DFT results

Calculations on interstitial O in amorphous InGaZnO4 (at a site where it rests at charge 0 as a peroxide ion, with O bonded to Ga at 1.84 Å, In at 2.18 Å, and O bonded to Zn at 1.98 Å, Zn at 2.02 Å, Fermi level at the conduction band minimum, against ½O2) with HSE06 hybrid DFT (remark: a learned potential made the glass; not checked against measurements, and a related check on crystals missed; a single hole may be bound too weakly; one site in one model) yield a formation energy at charge -1 of 0.39 eV.
With rev-vdW-DF2, we obtain for Al(hfac)(CH3) adsorbed on Rh(211) (hfac: hexafluoroacetylacetonate) (remark: this method missed its lab check) a formation energy relative to Al(s), CH4(g), H2O(g), HF(g) and H2(g) of 5.29 eV.
With HSE06 hybrid DFT, we obtain for interstitial H near the interface of Si3N4 on the polar faces of GaN (5.4 Å into the GaN from interface 2, the N face, (000-1), of GaN against Si3N4, bonded to 1 Ga + 1 N at charge +1, bonded to 3 Ga at charge -1, Fermi level at the VBM of GaN, against H2 molecules) (remark: one site in one model; not checked against measurements) a formation energy of the defect with charge q = +1 of -0.68 eV and a formation energy of the defect with charge q = -1 of 4.86 eV.
With RPBE//rev-vdW-DF2, we obtain for Co(CH3C(O)CHC(CH2)O)(acac)2 adsorbed on Al/Co-terminated CoAl(110) (acac: acetylacetonate) (remark: the same calculation in rev-vdW-DF2 missed its lab check; close to its periodic image, so may depend on the cell's size) a formation energy ΔE_f with respect to solid cobalt and gaseous CH4, H2O and H2 of 21.16 eV.
With HSE06 hybrid DFT, we obtain for a Ga vacancy near the interface of Al2O3 on GaN(0001) (3.4 Å into the GaN from interface 1, the Ga face, (0001), of GaN against Al2O3, at a site bonded to 4 N, Fermi level at the VBM of GaN, against α-Ga) (remark: one site in one model; a hybrid's energy for a metal is a doubtful reference; not checked against measurements) a formation energy of the defect with charge q = 0 of 7.77 eV, a formation energy of the defect with charge q = -1 of 9.32 eV and a formation energy of the defect with charge q = -2 of 11.14 eV.
Calculations on V_O near the a-HfO2/a-In2O3 interface (4.2 Å into the amorphous HfO2 from interface 2, at a site bonded to 3 Hf, Fermi level at the VBM of amorphous In2O3, against O2 molecules) with r2SCAN meta-GGA (remark: one site in one model; a lower structure may be missing; not checked against measurements) yield a formation energy of the defect with charge q = +2 of 1.29 eV.
With r2SCAN+rVV10//rev-vdW-DF2, we obtain for Ti(cyclo[CCHCHCHCH])Cl3 adsorbed on Si/Ti-terminated Ti5Si3(0001) (remark: the same calculation in rev-vdW-DF2 missed its lab check; a bond is so stretched that an adsorbate may be little more than its pieces; run without spin, with rev-vdW-DF2's change with spin added; the program warned about an electronic state) a formation energy ΔE_f with respect to solid titanium and gaseous CH4, HCl and H2 of -1.98 eV.
With HISS, we obtain for F on O's site in amorphous In2O3 (mean over sites, Fermi level at the conduction band minimum, against ½F2 and ½O2) (remark: a learned potential made the glass; not checked against measurements; some sites trap no further electrons) a formation energy at charge +1 of -1.21 eV.
With r2SCAN+rVV10//rev-vdW-DF2, we obtain for MoF2 adsorbed on Mo(110) already carrying 3.6 F adatoms per square nanometre (1.12 nm² cell) (remark: the same calculation in rev-vdW-DF2 missed its lab check on clean surfaces) an E_f [reference phases: Mo(s), HF(g), H2(g)] of -2.25 eV and an adsorption energy difference from the bare surface (positive if weaker) of -0.12 eV.
Calculations on SiIOCH3 adsorbed on Si-terminated TaSi2(10-12) with RPBE//rev-vdW-DF2 (remark: the same calculation in rev-vdW-DF2 missed its lab check; a pose with a barely broken bond is lower; some starts fell apart, so it may be short-lived) yield a formation energy w.r.t. CH4(g), H2O(g), SiH4(g), HI(g) and H2(g) of 0.03 eV.
Calculations on CH3CH(CH3)NCH adsorbed on the Al/Ni-terminated NiAl(110) surface with optB88-vdW//rev-vdW-DF2 (remark: the same calculation in rev-vdW-DF2 missed its lab check) yield a formation energy w.r.t. CH4(g) + NH3(g) + H2(g) of 3.05 eV.
With optB88-vdW//rev-vdW-DF2, we obtain for H atom adsorbed on Ru(0001) at a CH3 precoverage of 5.9 nm⁻² (1.02 nm² cell) (remark: the same calculation in rev-vdW-DF2 missed its lab check on clean surfaces) a ΔE_f (vs. H2(g)) of -0.55 eV and an adsorption energy difference from the bare surface (positive if weaker) of 0.00 eV.